According to PBEsol ΔSCF on r2SCAN+rVV10 geometries, a C atom (bonded to 3 H and C) of intact adsorbed HNEtMe on bare RuAl(110) (coverage 1.00 per nm²) (remark: its lab check passed, but had no case like this) has a C 1s binding energy (referenced to the Fermi level, calibrated to one measured line) of 284.86 eV.

At the r2SCAN level, HfO2 in the antipolar Pbca structure with a cation-site Ce doping level of 6.25% (polar-phase (111) in-plane lattice, ε_∥ = 0%, this phase in its lowest-energy epitaxial orientation, single quasirandom Hf30Ce2O64 supercell) (remark: not checked against measurements) shows a shortest lattice parameter of the pseudocubic cell of 5.048 angstrom, an intermediate pseudocubic lattice parameter of 5.088 angstrom and a longest edge of the pseudocubic cell of 5.253 angstrom.

According to DD-r2SCAN, substitutional Mo in diamond-cubic Ge (total magnetization (μB): 2 for q = 0, 1 for q = -1) (remark: the spin is unsure; one charge would lose its carrier to a band; such values missed their lab check) has an E_rel (q = 0, from the q = -1 geometry) of 0.07 eV, an electron–phonon coupling strength (Huang–Rhys factor) in charge state 0, from the geometry of charge state -1 of 3.3, an effective phonon frequency ħΩ for charge state 0 in the 0/-1 configuration coordinate diagram of 20 meV, an E_rel (q = -1, from the q = 0 geometry) of 0.07 eV, an electron–phonon coupling strength (Huang–Rhys factor) in charge state -1, from the geometry of charge state 0 of 3.2 and an effective phonon frequency ħΩ for charge state -1 in the 0/-1 configuration coordinate diagram of 21 meV.

At the ωB97M-V/SMD//B3LYP-D4 level, the second transition state in the aqueous cleavage of the Si-O bond of Si(OH)3-OAs(OH)2 (a cluster model of arsenic-doped oxide) by OH⁻ (3 further explicit waters, etchant at 1 mol/L, associative path; at this point: Si-O breaks) shows a Wiberg bond order between the central Si and the leaving O of 0.28, an IAO partial charge of the central Si of 1.86 e and a leaving O atom charge (IAO) of -0.97 e.

According to ωB97M-V/C-PCM//B3LYP-D4, the aqueous cleavage of the Si-O bond of Si(OH)F2-OSi(OH)3 (a cluster model of SiO2) by water (3 further explicit waters, in pure water, associative path) (remark: this method missed its lab check; the change with temperature is unreliable) has a log10 of the pseudo-first-order Eyring rate constant per bond in s⁻¹ at 80 °C in pure water of 5.3 and a log10 of the pseudo-first-order Eyring rate constant per bond in s⁻¹ at 160 °C in pure water of 4.8.

At the r2SCAN level, C substituting for Si at the coincidence interface of Si-terminated CoSi2(111) with Ti(0001) (one solute atom per 0.86 nm², matched at 7:12 surface cells, rotated by 10.9°, Ti strained by -2.2% and -2.2%) (remark: not checked against measurements; an idealized interface, with no sites tried inside the Ti; the partner has distorted; the fracture surfaces are metastable; the host has moments that may be an artifact; the interface was relaxed in a higher electronic state; a lower, rearranged form isn't counted; the conductor would break within itself first) shows a free-surface segregation energy from a substitutional site in bulk CoSi2 (negative if bound) (solute on the Ti fracture surface) of -2.37 eV.

At the HSE06 level, N replacing F in rhombohedral YOF (using elemental reference phases for the atomic chemical potentials) (remark: not checked against measurements) shows a ΔE_f(q = -1) with the Fermi energy at the VBM of 11.28 eV and a ΔE_f(q = -2) with the Fermi energy at the VBM of 14.49 eV.

According to transition-state theory on optB88-vdW//r2SCAN+rVV10, the reaction O-H* + AlMe3 → O-AlMe2* + CH4 (AlMe3 = trimethylaluminium) at a full inhibitor layer of acetic acid (bound by AcOH + OH* → C2H3O2* + H2O; 5.4 per nm²), less one molecule per cell, on a-Al2O3 (7.2 OH/nm²) (1.11 nm² slab cell, gas phase at 10 Pa) (remark: not checked against measurements; an unconfirmed saddle; one patch of a glass that a learned potential made; the reference layer relaxed to a lower form; the slab has a lower form; with estimated vibrations) has an activation energy of the reaction from the adsorbed state, from the local Arrhenius slope at 250 °C of 0.99 eV, a lg(k/s⁻¹) for the reaction starting from the adsorbed state, 250 °C of 3.6, a decadic logarithm of the reverse reaction rate constant, k in s⁻¹, at 250 °C of -6.5 and a log10 of the fraction of impinging molecules that react at 250 °C of -1.5.

According to rev-vdW-DF2, Rh(EtCp)(chd) adsorbed on Rh(211) (chd: 1,3-cyclohexadiene) has a nearest-neighbour distance from adsorbate Rh to surface Rh of 2.65 angstrom, a d_min(C–Rh), adsorbate C to surface Rh of 2.14 angstrom, a d_max(C-C) within the adsorbate of 1.54 angstrom and a maximum Rh–C bond distance in the adsorbate of 2.37 angstrom.

At the RPBE-D3//r2SCAN+rVV10 level, H2O adsorbed on fluorinated monoclinic HfO2(001) with 7.6 bridging F per nm² (adsorbed as the whole molecule, 0.95 per square nanometre) (remark: not checked against measurements; one of several forms of this termination; the surface is metastable, as it has a lower form) shows an E_slab+ads − E_slab − E_ads,free of -1.02 eV.

According to r2SCAN+rVV10 with HSE06 band edges, Mn on Sn's site in α-SnO (P4/nmm) (remark: this method missed its lab check) has an only thermodynamically stable charge state of 0.00 e.

According to PBEsol, Hf-doped rutile TiO2 (1 Hf replacing Ti in 8 formula units) ((110) film clamped to the lattice of IrO2, space group Imm2, the ideal rutile cell's axes a ≤ b) (remark: not checked against measurements; functionals give different space groups; for one orientation of the dopants) has a unit-cell edge length a of 4.515 angstrom, a unit-cell edge length b of 4.515 angstrom, a c lattice parameter of 3.154 angstrom, a V/Z of 32.15 Å³ and a largest cell-angle deviation Δθ_max from 90° of 0.4 deg.